DFT results

Within r2SCAN+D3(BJ), orthorhombic magnesium titanium trioxide in Cmcm, #63 is found to have a hole mass (harmonic mean over directions) of 0.788 m_e.